Relaxed structures from a DFT study of one impact of a neutral 50 eV Ar atom on fluorinated monoclinic HfO2(-111), with 18.3 F per nm²; on a line that passes 0.66 Å from F 1.8 Å above the top and 1.29 Å from F 1.0 Å above the top

They can include metastable forms, forms that only their symmetry keeps from distorting, and reference structures, such as a clean host or a free molecule. Many lattices were held, and may come from another functional. Learned potentials proposed many of the starting structures, and made any amorphous part.

A slab after an impact (48 F, 36 Hf and 48 O atoms), relaxed in r2SCAN with the first 45 atoms held:
132
Lattice="11.8704 0 0 -4.9449 11.0328 0 0 0 24.8" pbc="T T F"
F 9.338 1.95 2.002
F 3.736 5.632 2
F -1.868 9.308 2
F 6.496 1.331 2.55
F 0.893 5.012 2.549
F 7.156 8.689 2.55
F 2.478 2.905 2.79
F 8.741 6.584 2.793
F 3.136 10.257 2.793
F -0.059 2.375 2.91
F 6.208 6.051 2.912
F 0.603 9.726 2.913
F 7.902 3.656 3.112
F 2.297 7.333 3.113
F -3.308 11.009 3.113
F 10.588 0.273 3.436
F 4.982 3.952 3.436
F -0.624 7.63 3.437
O 4.238 0.622 3.831
Hf 9.644 2.478 3.787
O -1.368 4.301 3.831
Hf 4.039 6.155 3.787
O 4.898 7.978 3.832
Hf -1.566 9.832 3.787
Hf 6.326 0.195 4.047
Hf 0.721 3.875 4.045
Hf 6.986 7.552 4.046
Hf 3.796 2.488 4.232
Hf -1.809 6.166 4.234
Hf 4.457 9.844 4.234
F 8.348 0.873 4.5
F 2.743 4.551 4.499
F -2.862 8.229 4.502
Hf 0.484 0.349 4.714
Hf 6.749 4.027 4.713
Hf 1.144 7.705 4.713
F 1.806 2.053 4.871
O 5.873 2.157 4.941
F 8.072 5.729 4.874
O 0.267 5.835 4.941
F 2.467 9.407 4.875
O 6.533 9.512 4.942
O -0.677 2.062 5.205
O 5.588 5.74 5.205
O -0.017 9.419 5.206
O 2.902 6.932 5.445
O 8.501 3.23 5.457
O -2.711 10.589 5.452
O 3.8 2.895 6.195
O -1.802 6.583 6.184
O 4.464 10.259 6.178
O 6.6 0.19 6.471
O 1.015 3.882 6.515
O 7.237 7.534 6.473
O 0.207 0.258 6.819
O 6.471 3.931 6.824
O 0.879 7.589 6.822
Hf 5.51 1.959 7.112
Hf -0.145 5.648 7.091
Hf 6.168 9.329 7.094
O 4.218 0.408 7.275
Hf -0.27 2.306 7.317
O -1.386 4.083 7.294
Hf 5.974 5.974 7.292
O 4.871 7.772 7.329
Hf 0.36 9.662 7.288
O 4.004 5.358 7.409
O 9.645 1.667 7.522
Hf 8.532 3.44 7.52
Hf 2.953 7.15 7.477
O -1.579 9.018 7.495
Hf -2.684 10.809 7.525
Hf 8.346 0.139 7.729
Hf 2.806 3.749 7.769
Hf -2.875 7.499 7.752
O 1.757 1.842 8.031
O 8.06 5.525 7.98
O 2.418 9.207 7.989
O 7.245 1.906 8.282
O 1.646 5.563 8.323
O -3.973 9.248 8.254
O 4.433 2.821 8.718
O -1.193 6.533 8.697
O 5.063 10.179 8.677
O -0.292 2.455 9.398
O 6.029 6.14 9.354
O 0.316 9.824 9.354
O 2.704 0.051 9.582
O 8.954 3.707 9.619
O 3.18 7.366 9.697
O 2.987 10.979 9.882
O 8.576 7.325 9.959
O 2.215 3.499 10.08
O 3.873 5.084 10.072
Hf 7.794 5.392 10.051
F 0.774 7.373 10.062
Hf 2.098 9.128 10.068
F -4.816 10.92 10.054
Hf 1.447 1.614 10.162
F 6.477 3.666 10.186
F 5.533 1.125 10.365
F -0.066 4.89 10.444
Hf 1.959 5.57 10.363
F 6.078 8.435 10.455
Hf 5.037 10.519 10.635
Hf 4.46 3.271 10.711
Hf -1.216 6.968 10.688
O 9.624 1.376 11.046
Hf 7.492 1.758 11.035
Hf -0.808 10.623 11.048
Hf -1.419 3.222 11.057
Hf 4.845 6.626 11.115
O -1.715 8.83 11.145
Hf -3.83 9.104 11.117
F 3.29 1.754 11.434
F -2.386 5.457 11.409
F 3.739 9.166 11.441
F 6.812 5.984 11.709
F 0.977 9.494 11.696
F 0.34 2.087 11.777
F -3.057 10.845 11.847
F 8.4 3.269 12.022
F 2.745 6.391 12.002
F 5.844 2.551 12.145
F 4.749 4.745 12.178
F -0.07 6.643 12.213
F 6.334 10.09 12.153
F 7.5 0.531 12.455
F 8.062 8.115 12.693
F -1.006 3.852 12.799
F 5.031 7.454 12.808
F 4.356 0.002 12.885
